With MACE-MPA-0 (machine-learned potential), we obtain for monoclinic ordered Sn₀.₅Si₀.₅O₂ in P2₁ a ΔH_f of -2.21 eV atom⁻¹.
With MACE-MPA-0 (machine-learned potential), we obtain for rhombohedral GeSb₂Se₄ in R3m (remark: doubtful: it includes the strain energy of another functional's geometry) a ΔH_f of -0.23 eV atom⁻¹.
Calculations on orthorhombic PbGe₇ in Pmm2 with GGA-PBE yield a ΔH_f of 0.09 eV atom⁻¹.
Calculations on trigonal TiSiC₂ in P3m1 with GGA-PBE (remark: doubtful: it includes the strain energy of another functional's geometry) yield a ΔH_f of -0.16 eV atom⁻¹.
With LDA, we obtain for hexagonal ordered TiSi₀.₅Ge₀.₅ in P-6m2 a ΔH_f of -0.45 eV atom⁻¹.
With GGA-PBE, we obtain for rhombohedral BaHfN₂ in R3m (remark: doubtful: it includes the strain energy of another functional's geometry) a ΔH_f of -1.03 eV atom⁻¹.
Calculations on rhombohedral La₂NiZnS₆ in R-3 with GGA-PBE yield a ΔH_f of -1.18 eV atom⁻¹.
Calculations on trigonal Pd₂AuIn₂ in P3m1 with PET-OMat-S (machine-learned potential) yield a ΔH_f of -0.40 eV atom⁻¹.
With GGA-PBE, we obtain for trigonal SnVS₂Se₂ in P-3m1 (remark: doubtful: it includes the strain energy of another functional's geometry) a ΔH_f of -0.45 eV atom⁻¹.
Calculations on monoclinic AgAl₃ in C2/m (initially P-1) with MACE-MPA-0 (machine-learned potential) yield a ΔH_f of 0.00 eV atom⁻¹.
Calculations on tetragonal ordered Ta₀.₅Nb₀.₅Se₄ in P422 with GGA-PBE yield a ΔH_f of -0.53 eV atom⁻¹.
Calculations on monoclinic SnPtS₄ in P2/m with GGA-PBE (remark: doubtful: it includes the strain energy of another functional's geometry) yield a ΔH_f of -0.50 eV atom⁻¹.
Calculations on rhombohedral LiGaSe₂ in R3m with AM05 (remark: doubtful: it includes the strain energy of another functional's geometry) yield a ΔH_f of -0.78 eV atom⁻¹.
With r2SCAN+rVV10, we obtain for rhombohedral ordered In₀.₅Ga₀.₅AlS₃ in R3 (remark: doubtful: it includes the strain energy of another functional's geometry) a ΔH_f of -1.00 eV atom⁻¹.
Calculations on Pd5RuGe3 in Amm2 with r2SCAN+rVV10 (remark: doubtful: it includes the strain energy of another functional's geometry) yield a ΔH_f of -0.42 eV atom⁻¹.
With GGA-PBEsol, we obtain for Au9InSn2 in P2 a ΔH_f of -0.07 eV atom⁻¹.